Computed values

When interstitial vanadium (V, which isn't a vacancy) in diamond cubic Si (Fd-3m) (charge +1, spin 2, about D2d symmetry, nucleus: Si with 4 Si at 2.33 to 2.41 Å and 1 V at 2.48 Å, 2.48 Å from the atom with the most spin, mean of 4 alike) is calculated with hybrid DFT (HSE06) (remark: the ground state is unsure; the isotropic part lacks core polarization), the ²⁹Si HFC Axx (principal value of smallest magnitude) is 7.51 MHz, the ²⁹Si principal hyperfine coupling constant (intermediate in magnitude) is 11.7 MHz and the ²⁹Si principal hyperfine coupling constant of largest magnitude is 13.3 MHz.
When As incorporated on the N sublattice in beta-Si₃N₄ (P6₃/m, hexagonal) (charge -1, spin 1/2, on the N site with 3 Si at a mean 1.74 Å, about C1 symmetry, nucleus: Si with 4 N at 1.72 to 1.80 Å and 1 Si at 2.44 Å, 2.44 Å from the atom with the most spin) is calculated with hybrid DFT (HSE06) (remark: this charge is never the stable one; the isotropic part lacks core polarization), the ²⁹Si HFC Axx (principal value of smallest magnitude) is -16.7 MHz, the ²⁹Si principal hyperfine coupling constant (intermediate in magnitude) is -16.8 MHz and the ²⁹Si principal hyperfine coupling constant of largest magnitude is -67.6 MHz.
We ran hybrid DFT (HSE06) on the F-P pair (F(C)–P(Si)) in 4H-SiC (4H polytype, charge +1, spin 1/2, on the hexagonal site of Si and the quasi-cubic site of C, about C1 symmetry, nucleus: Si with 4 C at 1.88 to 1.91 Å, 3.09 Å from the atom with the most spin) (remark: the isotropic part lacks core polarization) and found that its ²⁹Si HFC Axx (principal value of smallest magnitude) is -17.8 MHz, its ²⁹Si principal hyperfine coupling constant (intermediate in magnitude) is -18.4 MHz and its ²⁹Si principal hyperfine coupling constant of largest magnitude is -25.0 MHz.